Simulation summary

HSE06 predicts that Mg6SnO8 (space group Fm-3m) (-1.5% biaxial strain in the (001) plane) has a me* of 0.36 m_0.
r2SCAN+D3(BJ) predicts that C2 N2 Te1 (space group No. 64) (at 3 GPa) has a me* of 0.80 m_0.
rVV10 predicts that C6H8N10O10 (space group P-1) (+1% biaxial strain in the (001) plane, other dimensions held) has a me* of 4.16 m_0.
GLLB-SC predicts that Mg4Cd4S7Se (space group P3m1) has a me* of 0.24 m_0.
HLE17 gives N1 O1 Sb1 (space group No. 24) a me* of 0.71 m_0.
PBEsol gives Sn2BiScSe2S3 (space group Cm) a me* of 0.23 m_0.
LAK gives the gold rhodium oxide AuRhO2 (space group No. 194) a me* of 0.56 m_0.
WC predicts that the calcium bismuth oxide Ca4Bi2O (space group No. 139) (+1.5% uniaxial strain along [100]) has a me* of 0.19 m_0.
PBEsol gives the magnesium beryllium zinc sulfide MgBeZn4S6 (space group No. 8) (-2% uniaxial strain along [100]) a me* of 0.22 m_0.
PBEsol gives Ag2SiO3 (space group P212121) (+0.75% biaxial strain in the (001) plane) a me* of 0.58 m_0.
r2SCAN gives C8 Si7 Sn1 (space group No. 160) (+2% biaxial strain in the (0001) plane) (remark: doubtful: two programs disagree under PBEsol) a me* of 0.54 m_0.
r2SCAN gives the indium scandium nitride In3Sc2N5 (space group No. 12) (+3% uniaxial strain along [001]) a me* of 0.19 m_0.
r2SCAN gives Ag3PS4 (space group Pmn21) (-3.6% uniaxial strain along [010], other dimensions held) a me* of 0.26 m_0.
WC predicts that KCdBiBr6 (space group P312) has a me* of 0.78 m_0.
HSE06 gives Cs1 F4 P1 (space group No. 5) a me* of 1.22 m_0.
rSCAN gives the gallium aluminum sulfide Ga7AlS8 (space group No. 156) a me* of 0.67 m_0.
r2SCAN+D3(BJ) gives Al6 S1 Se5 (space group No. 156) a me* of 0.49 m_0.
r2SCAN gives the strontium tungsten oxide Sr3WO6 (space group No. 225) a me* of 0.81 m_0.
r2SCAN gives 2H-BaNiO3 (space group No. 194) (+2% biaxial strain in the (0001) plane, other dimensions held) a me* of 1.63 m_0.
LDA gives the potassium strontium cadmium telluride K2SrCd2Te4 (space group No. 12) a me* of 0.17 m_0.
r2SCAN gives Ge1 Mg1 N2 (space group No. 166) a me* of 0.41 m_0.
r2SCAN+D3(BJ)-ATM predicts that C51H33Cl3O4S4 (space group No. 1) (at 2 GPa) (remark: doubtful: the cell isn't fully relaxed) has a me* of 4.98 m_0.
SCAN+rVV10 gives the indium oxide In2O3 (space group No. 12) a me* of 0.15 m_0. In experiments on In2O3 (cubic, Ia-3), the electron mass is 0.3 m_e.
r2SCAN+D3(BJ) gives C14H22CuN4 (space group P-1) (at 1 GPa) (remark: doubtful) a me* of 4.36 m_0.
LDA predicts that the zinc tin oxide ZnSnO3 (space group No. 155) has a me* of 0.19 m_0.
MVS gives the strontium oxide SrO2 (space group No. 139) (at 3 GPa) a me* of 0.58 m_0.
r2SCAN+rVV10 gives At2 Sn1 (space group No. 166) a me* of 0.20 m_0.
r2SCAN predicts that the calcium lanthanum oxide CaLa2O4 (space group No. 227) has a me* of 0.89 m_0.
r2SCAN gives the aluminum indium nitride Al3In2N5 (space group No. 71) (on the lattice of Sc3In2N5) a me* of 0.14 m_0.
TASK gives Ca1 Cd1 H1 P1 (space group No. 186) (+2% biaxial strain in the (0001) plane) (remark: doubtful) a me* of 0.47 m_0.
HSE06 predicts that ZnS (space group Cmcm) has a me* of 0.49 m_0. In experiments on ZnS (hexagonal (C6v)), the electron mass is 0.28 m_e (single crystal).
PBEsol predicts that β-SnS (space group No. 63) (+2% biaxial strain in the (010) plane, other dimensions held) (remark: doubtful) has a me* of 0.19 m_0. Experimentally, unstrained SnS (orthorhombic, Pnma) has an electron mass of 0.45 m_e (density-of-states).